Computed values

Q: What does HSE03 give for BeCu₂SiS₄ (I-42m) (+3% biaxial strain in (100), no Poisson relaxation)?
A: The theoretical smallest direct gap is 2.397 eV.